First-principles data

monoclinic molybdenum dioxide (P2₁/c, no. 14) by DFT-r2SCAN -> heat of formation -2.11 eV per atom [lab value: formation enthalpy = -588.9 kJ/mol (298 K)]